First-principles data

Task: estimate the DFT (r2SCAN) result for an O atom (bonded to 3 Ga; 3.03 Å from the defect) at an O vacancy with one H 3.2 Å away (charge -1; as H on metal; the missing O was bonded to 3 In and 1 Ga; the metals nearest to the vacant site are Ga at 1.7 Å, In at 1.8 Å, In at 2.5 Å, Ga at 3.6 Å and Ga at 3.7 Å) in amorphous ternary oxide containing indium and gallium in a mole ratio of 1 to 1 (remark: not checked against measurements; a learned potential made the glass; metals trap two of the electrons, and in HSE06 such forms are almost never as stable as charge +1; without the cell's charged background, about 0.2 eV higher per unit of positive charge; with the core hole its sign may differ).
Answer: initial-state ΔBE(O 1s) vs. the O mean in the defect-free film 0.43 eV and initial-state contribution to the O 1s binding energy shift, referenced to the same atom with no defect present -0.42 eV

Task: estimate the DFT (r2SCAN) result for an O atom (bonded to 4 Zn; 2.90 Å from the defect) at interstitial H (charge -1; as H on metal; nearest metals Zn at 1.6 Å, Zn at 1.9 Å, Zn at 2.1 Å, Zn at 3.0 Å and Zn at 3.1 Å) in amorphous ternary oxide containing indium and zinc in a mole ratio of 1 to 5 (remark: not checked against measurements; a learned potential made the glass; usually not the lowest form at this charge; without the cell's charged background, about 0.2 eV higher per unit of positive charge; with the core hole its sign may differ).
Answer: initial-state ΔBE(O 1s) vs. the O mean in the defect-free film -0.03 eV and initial-state contribution to the O 1s binding energy shift, referenced to the same atom with no defect present -0.21 eV

Task: estimate the DFT (r2SCAN) result for an O atom (of a hydroxyl; neighbours Ga at 1.85 Å (which has 4 O), In at 2.20 Å (6 O); H at 1.003 Å; 1.0 Å from the defect) at interstitial H (charge +1; as a hydroxyl; nearest metals Ga at 2.4 Å, Ga at 2.5 Å, In at 2.6 Å, Ga at 2.9 Å and In at 3.3 Å) in amorphous In-Ga oxide (In:Ga = 1:2) (remark: not checked against measurements; a learned potential made the glass; includes a lasting rearrangement of the glass; without the cell's charged background, about 0.2 eV higher per unit of positive charge; with the core hole its sign may differ).
Answer: initial-state ΔBE(O 1s) vs. the O mean in the defect-free film 0.18 eV and initial-state contribution to the O 1s binding energy shift, referenced to the same atom with no defect present -0.10 eV

Q: What does DFT (r2SCAN) give for an O atom (bonded to 1 Ga and 2 Zn; 3.34 Å from the defect) at an O vacancy with one H 4.0 Å away (charge -1; as H on metal; the missing O was bonded to 1 Ga and 2 Zn; the metals nearest to the vacant site are Zn at 1.4 Å, Zn at 1.7 Å, Ga at 2.1 Å, Ga at 3.1 Å and Zn at 3.2 Å) in amorphous ternary oxide containing gallium and zinc in a mole ratio of 1 to 2 (remark: not checked against measurements; a learned potential made the glass; metals trap two of the electrons, and in HSE06 such forms are almost never as stable as charge +1; without the cell's charged background, about 0.2 eV higher per unit of positive charge; with the core hole its sign may differ)?
A: The initial-state ΔBE(O 1s) vs. the O mean in the defect-free film is -0.39 eV and the initial-state contribution to the O 1s binding energy shift, referenced to the same atom with no defect present is -0.08 eV.

Task: estimate the DFT (r2SCAN) result for an O atom (bonded to 3 In and 1 Zn; 3.98 Å from the defect) at interstitial H (charge -1; as a hydroxyl; nearest metals Ga at 2.5 Å, Ga at 2.5 Å, In at 2.6 Å, In at 2.7 Å and In at 2.8 Å) in amorphous mixed oxide of indium, gallium and zinc in the atomic proportions 4:1:1 (remark: not checked against measurements; a learned potential made the glass; the structure isn't a minimum in HSE06; metals trap two of the electrons, and in HSE06 such forms are almost never as stable as charge +1; without the cell's charged background, about 0.2 eV higher per unit of positive charge; with the core hole its sign may differ).
Answer: initial-state ΔBE(O 1s) vs. the O mean in the defect-free film -0.04 eV and initial-state contribution to the O 1s binding energy shift, referenced to the same atom with no defect present 0.13 eV

Q: What does DFT (r2SCAN) give for an O atom (of a hydroxyl; neighbours Zn at 2.00 Å (which has 3 O), Zn at 2.10 Å (4 O), Zn at 2.20 Å (5 O); H at 0.990 Å; 0.99 Å from the defect) at interstitial H (charge -1; as a hydroxyl; nearest metals Zn at 2.3 Å, Zn at 2.4 Å, Zn at 2.6 Å, Ga at 2.6 Å and Zn at 2.6 Å) in amorphous ternary oxide containing gallium and zinc in a mole ratio of 1 to 5 (remark: not checked against measurements; a learned potential made the glass; metals trap two of the electrons, and in HSE06 such forms are almost never as stable as charge +1; includes a lasting rearrangement of the glass; without the cell's charged background, about 0.2 eV higher per unit of positive charge; with the core hole its sign may differ)?
A: The initial-state ΔBE(O 1s) vs. the O mean in the defect-free film is 0.23 eV and the initial-state contribution to the O 1s binding energy shift, referenced to the same atom with no defect present is -0.32 eV.

Task: estimate the DFT (r2SCAN) result for an O atom (bonded to 3 In and 1 Ga; 3.04 Å from the defect) at interstitial H (charge +1; as a hydroxyl; nearest metals In at 2.3 Å, In at 2.5 Å, In at 2.8 Å, In at 2.8 Å and In at 2.8 Å) in amorphous ternary oxide containing indium and gallium in a mole ratio of 2 to 1 (remark: not checked against measurements; a learned potential made the glass; without the cell's charged background, about 0.2 eV higher per unit of positive charge; with the core hole its sign may differ).
Answer: initial-state ΔBE(O 1s) vs. the O mean in the defect-free film 0.34 eV and initial-state contribution to the O 1s binding energy shift, referenced to the same atom with no defect present -0.07 eV

Q: What does DFT (r2SCAN) give for an O atom (bonded to 3 In; 2.84 Å from the defect) at an O vacancy (charge +2; the missing O was bonded to 4 In; nearest metals In at 2.1 Å, In at 2.2 Å, In at 2.5 Å, In at 2.6 Å and Zn at 3.4 Å) in amorphous mixed oxide of indium, gallium and zinc in the atomic proportions 10:1:1 (remark: not checked against measurements; a learned potential made the glass; without the cell's charged background, about 0.2 eV higher per unit of positive charge; with the core hole its sign may differ)?
A: The initial-state ΔBE(O 1s) vs. the O mean in the defect-free film is 0.18 eV and the initial-state contribution to the O 1s binding energy shift, referenced to the same atom with no defect present is 0.09 eV.

Task: estimate the DFT (r2SCAN) result for an O atom (bonded to 2 Ga and 1 Zn; 3.06 Å from the defect) at an O vacancy holding one H (charge +1; as H on metal; the missing O was bonded to 2 Ga and 1 Zn; nearest metals Ga at 2.0 Å, Ga at 2.0 Å, Zn at 2.6 Å, Ga at 3.1 Å and Ga at 3.3 Å) in amorphous ternary oxide containing gallium and zinc in a mole ratio of 5 to 1 (remark: not checked against measurements; a learned potential made the glass; without the cell's charged background, about 0.2 eV higher per unit of positive charge; with the core hole its sign may differ).
Answer: initial-state ΔBE(O 1s) vs. the O mean in the defect-free film 0.46 eV and initial-state contribution to the O 1s binding energy shift, referenced to the same atom with no defect present 0.36 eV

Task: estimate the DFT (r2SCAN) result for an O atom (bonded to 3 Ga; 3.15 Å from the defect) at an O vacancy (charge 0; the missing O was bonded to 2 In and 2 Ga; nearest metals Ga at 1.6 Å, In at 2.0 Å, In at 2.2 Å, Ga at 2.2 Å and Zn at 3.5 Å) in amorphous mixed oxide of indium, gallium and zinc in the atomic proportions 2:3:1 (remark: not checked against measurements; a learned potential made the glass; with the core hole its sign may differ).
Answer: initial-state ΔBE(O 1s) vs. the O mean in the defect-free film 0.56 eV and initial-state contribution to the O 1s binding energy shift, referenced to the same atom with no defect present -0.19 eV

Task: estimate the DFT (r2SCAN) result for an O atom (bonded to 4 Zn; 3.06 Å from the defect) at an O vacancy (charge 0; the missing O was bonded to 2 In and 2 Zn; nearest metals Zn at 1.4 Å, In at 1.8 Å, Zn at 1.9 Å, In at 2.5 Å and In at 3.5 Å) in amorphous In-Ga-Zn oxide (In:Ga:Zn = 2:1:3) (remark: not checked against measurements; a learned potential made the glass; with the core hole its sign may differ).
Answer: initial-state ΔBE(O 1s) vs. the O mean in the defect-free film 0.05 eV and initial-state contribution to the O 1s binding energy shift, referenced to the same atom with no defect present -0.01 eV

Q: What does DFT (r2SCAN) give for an O atom (bonded to 3 In; 3.17 Å from the defect) at an O vacancy (charge 0; the missing O was bonded to 1 In and 2 Zn; nearest metals In at 1.2 Å, Zn at 1.8 Å, Zn at 1.8 Å, In at 3.4 Å and Zn at 3.5 Å) in amorphous ternary oxide containing indium and zinc in a mole ratio of 1 to 1 (remark: not checked against measurements; a learned potential made the glass; with the core hole its sign may differ)?
A: The initial-state ΔBE(O 1s) vs. the O mean in the defect-free film is -0.24 eV and the initial-state contribution to the O 1s binding energy shift, referenced to the same atom with no defect present is -0.01 eV.

Task: estimate the DFT (r2SCAN) result for an O atom (bonded to 4 In; 3.08 Å from the defect) at an O vacancy holding two H (charge +2; as one H on metal and a hydroxyl; the missing O was bonded to 2 In and 1 Zn; nearest metals Zn at 1.9 Å, In at 2.3 Å, In at 2.5 Å, Zn at 2.7 Å and In at 3.4 Å) in amorphous ternary oxide containing indium and zinc in a mole ratio of 5 to 1 (remark: not checked against measurements; a learned potential made the glass; without the cell's charged background, about 0.2 eV higher per unit of positive charge; with the core hole its sign may differ).
Answer: initial-state ΔBE(O 1s) vs. the O mean in the defect-free film 0.01 eV and initial-state contribution to the O 1s binding energy shift, referenced to the same atom with no defect present 0.04 eV

Task: estimate the DFT (r2SCAN) result for an O atom (bonded to 3 In and 1 Ga; 3.70 Å from the defect) at interstitial H (charge -1; as H on metal; nearest metals In at 1.8 Å, In at 2.2 Å, In at 2.8 Å, Ga at 3.6 Å and In at 3.6 Å) in amorphous mixed oxide of indium, gallium and zinc in the atomic proportions 3:1:1 (remark: not checked against measurements; a learned potential made the glass; the structure isn't a minimum in HSE06; usually not the lowest form at this charge; includes a lasting rearrangement of the glass; without the cell's charged background, about 0.2 eV higher per unit of positive charge; with the core hole its sign may differ).
Answer: initial-state ΔBE(O 1s) vs. the O mean in the defect-free film -0.09 eV and initial-state contribution to the O 1s binding energy shift, referenced to the same atom with no defect present 0.17 eV

Q: What does DFT (r2SCAN) give for an O atom (bonded to 3 Ga; 2.64 Å from the defect) at an O vacancy (charge +2; the missing O was bonded to 2 Ga and 1 Zn; nearest metals Zn at 1.9 Å, Ga at 2.5 Å, Ga at 2.8 Å, Ga at 2.8 Å and Ga at 3.2 Å) in amorphous ternary oxide containing gallium and zinc in a mole ratio of 2 to 1 (remark: not checked against measurements; a learned potential made the glass; without the cell's charged background, about 0.2 eV higher per unit of positive charge; with the core hole its sign may differ)?
A: The initial-state ΔBE(O 1s) vs. the O mean in the defect-free film is 0.74 eV and the initial-state contribution to the O 1s binding energy shift, referenced to the same atom with no defect present is 0.28 eV.

Task: estimate the DFT (r2SCAN) result for an O atom (bonded to 2 In and 1 Ga; 3.22 Å from the defect) at an O vacancy (charge 0; the missing O was bonded to 3 In; nearest metals In at 1.9 Å, In at 1.9 Å, In at 2.5 Å, In at 3.0 Å and Ga at 3.4 Å) in amorphous In-Ga-Zn oxide (In:Ga:Zn = 3:2:1) (remark: not checked against measurements; a learned potential made the glass; with the core hole its sign may differ).
Answer: initial-state ΔBE(O 1s) vs. the O mean in the defect-free film 0.28 eV and initial-state contribution to the O 1s binding energy shift, referenced to the same atom with no defect present 0.20 eV

Task: estimate the DFT (r2SCAN) result for an O atom (bonded to 2 In and 1 Zn; 2.73 Å from the defect) at an O vacancy holding one H (charge -1; as H on metal; the missing O was bonded to 1 Ga and 3 Zn; nearest metals Zn at 1.6 Å, Zn at 1.8 Å, Ga at 1.9 Å, Zn at 2.0 Å and In at 3.4 Å) in amorphous InGaZnO$_{4}$ (remark: not checked against measurements; a learned potential made the glass; metals trap two of the electrons, and in HSE06 such forms are almost never as stable as charge +1; without the cell's charged background, about 0.2 eV higher per unit of positive charge; with the core hole its sign may differ).
Answer: initial-state ΔBE(O 1s) vs. the O mean in the defect-free film -0.51 eV and initial-state contribution to the O 1s binding energy shift, referenced to the same atom with no defect present -0.16 eV

Q: What does DFT (r2SCAN) give for an O atom (bonded to 2 Ga and 1 Zn; 3.94 Å from the defect) at interstitial H (charge +1; as a hydroxyl; nearest metals Zn at 2.2 Å, Ga at 2.3 Å, Zn at 2.4 Å, Zn at 2.6 Å and Ga at 2.6 Å) in amorphous ternary oxide containing gallium and zinc in a mole ratio of 1 to 1 (remark: not checked against measurements; a learned potential made the glass; without the cell's charged background, about 0.2 eV higher per unit of positive charge; with the core hole its sign may differ)?
A: The initial-state ΔBE(O 1s) vs. the O mean in the defect-free film is 0.12 eV and the initial-state contribution to the O 1s binding energy shift, referenced to the same atom with no defect present is 0.26 eV.

Q: What does DFT (r2SCAN) give for an O atom (bonded to 3 Ga; 3.69 Å from the defect) at an O vacancy holding two H (charge 0; as two H on metals; the missing O was bonded to 1 In, 1 Ga and 1 Zn; nearest metals Zn at 2.1 Å, Ga at 2.2 Å, In at 2.6 Å, Ga at 2.8 Å and Zn at 3.1 Å) in amorphous In-Ga-Zn oxide (In:Ga:Zn = 1:4:1) (remark: not checked against measurements; a learned potential made the glass; with the core hole its sign may differ)?
A: The initial-state ΔBE(O 1s) vs. the O mean in the defect-free film is -0.05 eV and the initial-state contribution to the O 1s binding energy shift, referenced to the same atom with no defect present is -0.02 eV.

Q: What does DFT (r2SCAN) give for an O atom (bonded to 1 In, 1 Ga and 1 Zn; 3.26 Å from the defect) at interstitial H (charge -1; as a hydroxyl; nearest metals Zn at 2.4 Å, Zn at 2.5 Å, Ga at 2.9 Å, Ga at 3.2 Å and In at 3.3 Å) in amorphous In-Ga-Zn oxide (In:Ga:Zn = 3:1:2) (remark: not checked against measurements; a learned potential made the glass; it may ionize in a larger cell; metals trap two of the electrons, and in HSE06 such forms are almost never as stable as charge +1; includes a lasting rearrangement of the glass; without the cell's charged background, about 0.2 eV higher per unit of positive charge; with the core hole its sign may differ)?
A: The initial-state ΔBE(O 1s) vs. the O mean in the defect-free film is -0.47 eV and the initial-state contribution to the O 1s binding energy shift, referenced to the same atom with no defect present is 0.02 eV.

Task: estimate the DFT (r2SCAN) result for an O atom (bonded to 3 In; 3.19 Å from the defect) at an O vacancy (charge 0; the missing O was bonded to 4 In; nearest metals In at 1.8 Å, In at 1.9 Å, In at 1.9 Å, In at 3.6 Å and In at 3.7 Å) in amorphous mixed oxide of indium, gallium and zinc in the atomic proportions 5:1:3 (remark: not checked against measurements; a learned potential made the glass; with the core hole its sign may differ).
Answer: initial-state ΔBE(O 1s) vs. the O mean in the defect-free film -0.35 eV and initial-state contribution to the O 1s binding energy shift, referenced to the same atom with no defect present 0.05 eV

Task: estimate the DFT (r2SCAN) result for an O atom (bonded to 2 Ga and 1 Zn; 3.62 Å from the defect) at an O vacancy with one H 3.7 Å away (charge -1; as H on metal; the missing O was bonded to 2 Ga and 1 Zn; the metals nearest to the vacant site are Zn at 1.4 Å, In at 1.9 Å, Zn at 2.3 Å, Ga at 3.0 Å and Zn at 3.3 Å) in amorphous mixed oxide of indium, gallium and zinc in the atomic proportions 1:1:2 (remark: not checked against measurements; a learned potential made the glass; metals trap two of the electrons, and in HSE06 such forms are almost never as stable as charge +1; without the cell's charged background, about 0.2 eV higher per unit of positive charge; with the core hole its sign may differ).
Answer: initial-state ΔBE(O 1s) vs. the O mean in the defect-free film 0.41 eV and initial-state contribution to the O 1s binding energy shift, referenced to the same atom with no defect present -0.12 eV

Q: What does DFT (r2SCAN) give for an O atom (neighbours Ga at 1.85 Å (which has 5 O), In at 2.11 Å (6 O), In at 2.21 Å (7 O), In at 2.26 Å (5 O)) in amorphous In-Ga oxide (In:Ga = 3:1) (defect-free, quenched sample 8) (remark: not checked against measurements; a learned potential made the glass)?
A: The initial-state ΔBE(O 1s) vs. the O mean in the defect-free film is 0.11 eV.

Task: estimate the DFT (r2SCAN) result for an O atom (bonded to 2 In and 1 Zn; 3.18 Å from the defect) at an O vacancy (charge +2; the missing O was bonded to 2 In and 1 Ga; nearest metals Ga at 1.8 Å, In at 2.4 Å, In at 2.6 Å, Zn at 3.2 Å and In at 3.5 Å) in amorphous mixed oxide of indium, gallium and zinc in the atomic proportions 5:1:6 (remark: not checked against measurements; a learned potential made the glass; without the cell's charged background, about 0.2 eV higher per unit of positive charge; with the core hole its sign may differ).
Answer: initial-state ΔBE(O 1s) vs. the O mean in the defect-free film 0.72 eV and initial-state contribution to the O 1s binding energy shift, referenced to the same atom with no defect present 0.34 eV

Task: estimate the DFT (r2SCAN) result for an O atom (bonded to 1 Ga and 2 Zn; 2.97 Å from the defect) at an O vacancy (charge 0; the missing O was bonded to 2 Ga and 2 Zn; nearest metals Ga at 1.3 Å, Zn at 1.8 Å, Zn at 2.0 Å, Ga at 2.4 Å and Ga at 3.2 Å) in amorphous mixed oxide of indium, gallium and zinc in the atomic proportions 1:2:1 (remark: not checked against measurements; a learned potential made the glass; includes a lasting rearrangement of the glass; with the core hole its sign may differ).
Answer: initial-state ΔBE(O 1s) vs. the O mean in the defect-free film 0.25 eV and initial-state contribution to the O 1s binding energy shift, referenced to the same atom with no defect present 0.17 eV

Q: What does DFT (r2SCAN) give for an O atom (bonded to 1 Ga and 3 Zn; 2.47 Å from the defect) at an O vacancy holding one H (charge -1; as H on metal; the missing O was bonded to 1 Ga and 2 Zn; nearest metals Zn at 1.6 Å, Ga at 1.6 Å, Zn at 2.6 Å, Zn at 2.7 Å and Zn at 3.4 Å) in amorphous mixed oxide of indium, gallium and zinc in the atomic proportions 2:1:1 (remark: not checked against measurements; a learned potential made the glass; it may ionize in a larger cell; metals trap two of the electrons, and in HSE06 such forms are almost never as stable as charge +1; without the cell's charged background, about 0.2 eV higher per unit of positive charge; with the core hole its sign may differ)?
A: The initial-state ΔBE(O 1s) vs. the O mean in the defect-free film is -0.32 eV and the initial-state contribution to the O 1s binding energy shift, referenced to the same atom with no defect present is -0.20 eV.

Q: What does DFT (r2SCAN) give for an O atom (bonded to 3 Ga; 3.21 Å from the defect) at an O vacancy (charge +2; the missing O was bonded to 3 Ga; nearest metals Ga at 1.6 Å, Ga at 2.1 Å, Ga at 2.2 Å, Ga at 3.1 Å and Ga at 3.3 Å) in amorphous Ga2O3 (remark: not checked against measurements; a learned potential made the glass; includes a lasting rearrangement of the glass; without the cell's charged background, about 0.2 eV higher per unit of positive charge; with the core hole its sign may differ)?
A: The initial-state ΔBE(O 1s) vs. the O mean in the defect-free film is 0.56 eV and the initial-state contribution to the O 1s binding energy shift, referenced to the same atom with no defect present is 0.00 eV.

Q: What does DFT (r2SCAN) give for an O atom (bonded to 1 In and 3 Zn; 3.69 Å from the defect) at an O vacancy with one H 2.9 Å away (charge -1; as H on metal; the missing O was bonded to 4 Zn; the metals nearest to the vacant site are Zn at 1.5 Å, Zn at 1.6 Å, Zn at 1.8 Å, Zn at 2.3 Å and Zn at 3.2 Å) in amorphous ternary oxide containing indium and zinc in a mole ratio of 1 to 2 (remark: not checked against measurements; a learned potential made the glass; it may ionize in a larger cell; metals trap two of the electrons, and in HSE06 such forms are almost never as stable as charge +1; without the cell's charged background, about 0.2 eV higher per unit of positive charge; with the core hole its sign may differ)?
A: The initial-state ΔBE(O 1s) vs. the O mean in the defect-free film is -0.18 eV and the initial-state contribution to the O 1s binding energy shift, referenced to the same atom with no defect present is -0.06 eV.

Task: estimate the DFT (r2SCAN) result for an O atom (bonded to 4 In; 3.50 Å from the defect) at interstitial H (charge +1; as a hydroxyl; nearest metals In at 2.4 Å, In at 2.7 Å, In at 2.7 Å, In at 2.8 Å and In at 2.8 Å) in amorphous In$_{2}$O$_{3}$ (remark: not checked against measurements; a learned potential made the glass; without the cell's charged background, about 0.2 eV higher per unit of positive charge; with the core hole its sign may differ).
Answer: initial-state ΔBE(O 1s) vs. the O mean in the defect-free film 0.50 eV and initial-state contribution to the O 1s binding energy shift, referenced to the same atom with no defect present 0.05 eV

Task: estimate the DFT (r2SCAN) result for an O atom (bonded to 2 Ga and 1 Zn; 3.81 Å from the defect) (the lower in shift of 2 such) at an O vacancy with one H 3.8 Å away (charge -1; as H on metal; the missing O was bonded to 3 Ga; the metals nearest to the vacant site are Ga at 1.4 Å, In at 2.1 Å, Zn at 2.4 Å, Ga at 3.3 Å and Ga at 3.4 Å) in amorphous mixed oxide of indium, gallium and zinc in the atomic proportions 1:3:2 (remark: not checked against measurements; a learned potential made the glass; metals trap two of the electrons, and in HSE06 such forms are almost never as stable as charge +1; without the cell's charged background, about 0.2 eV higher per unit of positive charge; with the core hole its sign may differ).
Answer: initial-state ΔBE(O 1s) vs. the O mean in the defect-free film 0.12 eV and initial-state contribution to the O 1s binding energy shift, referenced to the same atom with no defect present -0.06 eV

Task: estimate the DFT (r2SCAN) result for an O atom (bonded to 1 In and 2 Ga; 2.68 Å from the defect) at interstitial H (charge -1; as H on metal; nearest metals Ga at 1.5 Å, In at 2.3 Å, Ga at 2.3 Å, Ga at 3.5 Å and Ga at 3.5 Å) in amorphous ternary oxide containing indium and gallium in a mole ratio of 1 to 5 (remark: not checked against measurements; a learned potential made the glass; usually not the lowest form at this charge; includes a lasting rearrangement of the glass; without the cell's charged background, about 0.2 eV higher per unit of positive charge; with the core hole its sign may differ).
Answer: initial-state ΔBE(O 1s) vs. the O mean in the defect-free film -0.10 eV and initial-state contribution to the O 1s binding energy shift, referenced to the same atom with no defect present -0.05 eV